Simulation summary

DFT-r2SCAN run on amorphous InGaZnO4 (a-InGaZnO4), Zn atom (bonded to 4 O; 3.66 Å from the defect) at an O vacancy (charge +2; the missing O was bonded to 2 Ga and 1 Zn; nearest metals Ga at 2.1 Å, Zn at 2.2 Å, Ga at 2.6 Å, Zn at 3.0 Å and In at 3.2 Å) (remark: not checked against measurements; a learned potential made the glass; without the cell's charged background, about 0.2 eV higher per unit of positive charge; with the core hole its sign may differ) finished: initial-state Zn 1s core-level binding energy shift relative to the Zn average in the defect-free film = 0.54 eV, initial-state chemical shift of the Zn 1s XPS binding energy from the same atom's defect-free value = -0.01 eV